DFT results

HSE gives Y$_6$In$_5$Ga [Cmmm] (remark: doubtful: it includes the strain energy of another functional's geometry) a formation energy per atom of -0.60 eV per atom. MACE-MPA-0 (machine-learned potential) gives a Ca$_2$CdAsBi(100) slab [Cmc2$_1$] (8.9 Å slab) a surface energy per unit area of 0.65 J m⁻². WC gives a ZnSe(010) slab [Pmmn] (6.1 Å slab) an electron affinity (EA) of 3.90 eV. In experiments on ZnSe (F-43m), the electron affinity is 3.9 eV. HSE predicts that ordered In$_{0.6}$Ga$_{0.4}$As$_{0.2}$Sb$_{0.8}$ [Imm2] has a computed band-gap energy of 0.24 eV. PBEsol+SOC predicts that Fe$_2$CoB$_2$ [P4/mbm] has a magnetization M of 0.84 Bohr magnetons per atom. HISS gives Ga2Al4As3Sb3 [P3m1] a computed maximum gap around the Fermi energy of 0.878 eV and a computed HOMO-LUMO energy gap ΔE$_{HL}$ of 0.878 eV. r²SCAN predicts that neutral V$_{Al}$ (site 1 of 2) in GaAl$_2$BAs$_4$ [R3m] (32-atom supercell) has an avg. 1NN radial relaxation around the defect (+ outward, − inward) of -0.129 angstrom and a maximum displacement of a host atom from its unrelaxed position of 0.191 angstrom. optB88-vdW gives Pb$_{Ga}$ in Hf$_6$RuGa$_2$ [P$\bar{6}$2m] (1 out of 6) a DOS near E$_F$ (about ±0.4 eV) of 0.947 states/eV per atom. HSE predicts that neutral V$_{Nb}$ in Nb$_2$Cr [I4/mmm] (27-atom supercell) has a DOS near E$_F$ (about ±0.4 eV) of 0.800 states/eV per atom. LDA predicts that PtNi2Si4 [R-3m] has a DOS near E$_F$ (about ±0.2 eV) of 0.272 states/eV per atom. r²SCAN predicts that neutral In$_{Pd}$ (14-fold site) in CaPd$_4$In$_2$Sn [R$\bar{3}$m] (32-atom supercell) has a DOS near E$_F$ (about ±0.4 eV) of 0.343 states/eV per atom. r²SCAN predicts that a (110) slab of Cs$_2$LiFeCl$_6$ (around 14 angstroms thick, outermost chlorine swapped out for iodine) has a DOS near E$_F$ (about ±0.2 eV) of 0.330 states/eV per atom, a spin polarisation of the electronic states near the Fermi level of -85.41 % and a maximum local spin moment of 3.954 μB. mBEEF gives V$_3$GaN [Cmcm] a DOS near E$_F$ (about ±0.4 eV) of 0.721 states/eV per atom. GGA-PBEsol predicts that a neutral Ni vacancy (14-fold site) in IrCoNi2Al4 [I4mm] (32-atom cell) has a DOS near E$_F$ (about ±0.4 eV) of 0.512 states/eV per atom, a spin polarisation of the electronic states near the Fermi level of -0.40 %, a total spin moment per cell of 0.208 μB and a maximum local spin moment of 0.128 μB. HSE gives Ti7As2S2 [Imm2] a DOS near E$_F$ (about ±0.4 eV) of 0.440 states/eV per atom. GGA-PBEsol gives Si$_{Pd}$ (site 1 of 2) in D022 TaPd$_3$ [I4/mmm] (1 out of 27) a substitutional energy of 0.10 eV. SevenNet-0 (machine-learned potential) gives RuRh3 [P4/mmm] a wavenumber of the lowest-lying optical phonon at the Brillouin zone centre (negative if imaginary) of 75.17 cm^-1. GGA-PBEsol predicts that GdBiO$_3$ [Cm] has a magnetization M of 1.40 Bohr magnetons per atom. HSE gives ordered Zn$_{0.75}$Cd$_{0.25}$S$_{0.25}$Se$_{0.25}$Te$_{0.5}$ [Amm2] a computed band-gap energy of 1.76 eV. r²SCAN predicts that VSn$_2$PtS$_7$Te [Cm] has a mean interatomic distance between tin and its 6 nearest neighbouring atoms of 2.642 angstrom and a mean interatomic distance between vanadium and its 6 nearest neighbouring atoms of 2.485 angstrom. GGA-PBEsol gives RuIr$_2$Co [I4/mmm] a wavenumber of the lowest-lying optical phonon at the Brillouin zone centre (negative if imaginary) of 142.0 cm^-1. vdW-DF2 gives Hg$_{Cd}$ in ordered Cd$_{0.4}$Zn$_{0.6}$O [R$\bar{3}$m] (1 out of 8) (remark: doubtful: it includes the strain energy of another functional's geometry) a substitutional energy of 2.31 eV. HSE gives an In$_4$SbSe$_3$(100) slab [I4/mmm] (5.9 Å slab) (remark: doubtful: it includes the strain energy of another functional's geometry) a surface energy per unit area of 0.16 J m⁻². r²SCAN+rVV10 predicts that a two-dimensional (2D) nanosheet of Ta$_2$WMoO$_{11}$ [R3m] (2L) (remark: doubtful) has a hole conductivity effective mass (directional harmonic mean) of 1.634 m0. r²SCAN predicts that Au$_9$Ga$_2$Bi [P6/mmm] has a DOS near E$_F$ (about ±0.4 eV) of 0.284 states/eV per atom. r²SCAN+SOC predicts that a Nb$_3$VN$_4$(11$\bar{2}$0) slab [P3m1] (4.7 Å slab) (remark: doubtful: it includes the strain energy of another functional's geometry) has a surface energy per unit area of 1.38 J m⁻². LDA gives Fe$_7$Co$_5$Pd$_2$ [P4/mmm] a DOS near E$_F$ (about ±0.4 eV) of 1.006 states/eV per atom, a spin polarisation of the electronic states near the Fermi level of -56.32 % and a maximum local spin moment of 2.709 μB. GGA-PBEsol predicts that Pb$_{Ge}$ in TaGe$_2$ [P3$_2$12] (1 out of 18) (remark: doubtful: the average over energy may be far from the value at the Fermi level itself, and can even change the other way) has a DOS near E$_F$ (about ±0.4 eV) of 0.326 states/eV per atom. BEEF-vdW gives Sc$_3$RuCo$_2$Sn$_3$ [P$\bar{6}$2m] (remark: doubtful) a maximum local spin moment of 0.420 μB. GGA-PBEsol predicts that a HfTa$_2$MoC$_3$(11$\bar{2}$0) slab [R3m] (7.8 Å slab) has a DOS near E$_F$ (about ±0.2 eV) of 0.598 states/eV per atom. vdW-DF-cx gives a neutral Te interstitial in 2H-NbTe2 [P63/mmc] (24-atom cell, Te-rich) (remark: doubtful: it includes the strain energy of another functional's geometry) a defect formation energy of 1.74 eV. MACE-MPA-0 (machine-learned potential) predicts that Rb3LiAg2Bi2 [Pm] (remark: doubtful: it relaxed to a cell whose proportions differ from the given one's by over 8%) has a volume per atom of 37.3 Å^3/atom.